- Zn3Pt12Cr in P4/mmm, #123, -0.5% (001) biaxial strain: PET-OMat-S (machine-learned potential) total energy per atom referenced to zero strain 0.429 meV atom⁻¹, direction-averaged in-plane stress σip (positive for tension) -0.940 GPa